Q: What does r²SCAN+rVV10 give for GeH4 (I-43m)?
A: The volumetric mass density is 1.79 g/cc and the atomization energy per atom is 2.57 eV atom⁻¹.

Q: What does r2SCAN meta-GGA give for Sm2SbN (P4/nmm)?
A: The volumetric mass density is 7.42 g/cc, the formation energy ΔEcp relative to the most competing phases is 35 meV/atom and the density of states at the Fermi level is 0.10 per eV per atom.

Q: What does r2SCAN meta-GGA give for NbNa3Cs4As4 (P-42m)?
A: The volumetric mass density is 4.08 g/cc, the formation energy ΔEcp relative to the most competing phases is -45 meV/atom and the atomization energy per atom is 2.66 eV atom⁻¹.

Q: What does r2SCAN meta-GGA give for PbTl2Ca (P4mm)?
A: The volumetric mass density is 9.51 g/cc, the formation energy ΔEcp relative to the most competing phases is 10 meV/atom, the atomization energy per atom is 2.59 eV atom⁻¹ and the density of states at the Fermi level is 0.51 per eV per atom.

Task: estimate the r2SCAN meta-GGA result for TiMgHo2O6 (P21/m).
Answer: volumetric mass density 7.41 g/cc and formation energy ΔEcp relative to the most competing phases 17 meV/atom

Q: What does r2SCAN meta-GGA give for Tl2LiNa2 (I4/mmm)?
A: The volumetric mass density is 5.82 g/cc, the atomization energy per atom is 1.74 eV atom⁻¹ and the density of states at the Fermi level is 0.425 per eV per atom.

Q: What does r²SCAN+rVV10 give for orthorhombic GeS (Pnma)?
A: The volumetric mass density is 4.12 g/cc, the formation energy ΔEcp relative to the most competing phases is 20 meV/atom and the atomization energy per atom is 3.85 eV atom⁻¹.
In the lab, it shows a density of 4.24 g/cm³ (orthorhombic, single crystal, calculated from X-ray cell) and a cohesive energy of 715 kJ/mol (heats of formation).

Task: estimate the vdW-DF3-opt2 result for ilmenite-type TiZnO3 (R-3).
Answer: volumetric mass density 5.16 g/cc and formation energy ΔEcp relative to the most competing phases 10 meV/atom
In the lab, it shows a density of 5.12 g/cm³ (298 K).

Task: estimate the r²SCAN+rVV10 result for ScAgTe2 (R-3m).
Answer: volumetric mass density 6.41 g/cc, formation energy ΔEcp relative to the most competing phases 62 meV/atom and atomization energy per atom 3.97 eV atom⁻¹

Task: estimate the r2SCAN meta-GGA result for LaCuO3 (Pnma).
Answer: volumetric mass density 6.98 g/cc and atomization energy per atom 5.43 eV atom⁻¹

Q: What does r2SCAN meta-GGA give for Ce2SbON (I-4m2)?
A: The volumetric mass density is 7.14 g/cc, the formation energy ΔEcp relative to the most competing phases is -14 meV/atom and the atomization energy per atom is 5.85 eV atom⁻¹.

Task: estimate the r2SCAN meta-GGA result for RbCdF3 (P63mc).
Answer: volumetric mass density 4.34 g/cc and atomization energy per atom 3.49 eV atom⁻¹
In the lab, RbCdF3 (perovskite (cubic), Pm-3m) shows a density of 4.971 g/cm³ (298 K, X-ray).

Task: estimate the r2SCAN meta-GGA result for LaN9 (P-1).
Answer: volumetric mass density 2.23 g/cc and atomization energy per atom 4.75 eV atom⁻¹

Task: estimate the r²SCAN+rVV10 result for WY2O6 (C2/c).
Answer: volumetric mass density 6.73 g/cc, formation energy ΔEcp relative to the most competing phases 16 meV/atom and atomization energy per atom 7.16 eV atom⁻¹
Experiment gives WY2O6 (P21/m) a density of 6630 kg/m³, or 6.63 g/cm³.

Task: estimate the r²SCAN+D3 result for SbF3 (Ama2).
Answer: volumetric mass density 4.67 g/cc and formation energy ΔEcp relative to the most competing phases -80 meV/atom
Experimentally, it has a density of 4.38 g/cm³ (orthorhombic, 298 K).

Q: What does r2SCAN meta-GGA give for cubic BaSnO3 (Pm-3m)?
A: The volumetric mass density is 7.16 g/cc, the formation energy ΔEcp relative to the most competing phases is -36 meV/atom and the atomization energy per atom is 5.23 eV atom⁻¹.
Experimentally, BaSnO3 (Pm-3m) has a density of 7.24 g/cm³ (cubic, 298 K).

Q: What does r2SCAN meta-GGA give for nickeline (NiAs) (P63/mmc)?
A: The volumetric mass density is 7.87 g/cc, the atomization energy per atom is 4.05 eV atom⁻¹ and the density of states at the Fermi level is 0.46 per eV per atom.
When NiAs (P63/mmc) is measured, the density is 7.78 g/cm³ (nickeline, specific gravity).

Task: estimate the r2SCAN meta-GGA result for TaS (P-6m2).
Answer: volumetric mass density 11.53 g/cc, formation energy ΔEcp relative to the most competing phases 240 meV/atom, atomization energy per atom 6.26 eV atom⁻¹ and density of states at the Fermi level 0.58 per eV per atom
In the lab, TaS (phase not stated) shows a density of 9.2 g/cm³.

Q: What does optB86b-vdW give for Y2PBr2 (P-3m1)?
A: The volumetric mass density is 4.61 g/cc, the formation energy ΔEcp relative to the most competing phases is -79 meV/atom and the density of states at the Fermi level is 0.26 per eV per atom.

Q: What does DFT (PBEsol) give for Cd2Th3C (P4132)?
A: The volumetric mass density is 11.07 g/cc and the density of states at the Fermi level is 0.74 per eV per atom.

Q: What does r2SCAN meta-GGA give for Ca2NiHg (Fm-3m)?
A: The volumetric mass density is 6.09 g/cc, the formation energy ΔEcp relative to the most competing phases is 189 meV/atom, the atomization energy per atom is 2.50 eV atom⁻¹ and the density of states at the Fermi level is 0.70 per eV per atom.

Task: estimate the r2SCAN meta-GGA result for geikielite (TiMgO3) (R-3).
Answer: volumetric mass density 3.90 g/cc, formation energy ΔEcp relative to the most competing phases -20 meV/atom and atomization energy per atom 6.22 eV atom⁻¹
Experiment gives it a density of 4 g/cm³ (hexagonal, approximate).

Task: estimate the r2SCAN meta-GGA result for SrRh2Bi2 (I4/mmm).
Answer: volumetric mass density 9.40 g/cc, atomization energy per atom 3.87 eV atom⁻¹ and density of states at the Fermi level 0.635 per eV per atom

Q: What does r2SCAN meta-GGA give for CdHgSiTe4 (P-421m)?
A: The volumetric mass density is 5.81 g/cc, the formation energy ΔEcp relative to the most competing phases is 10 meV/atom and the atomization energy per atom is 2.44 eV atom⁻¹.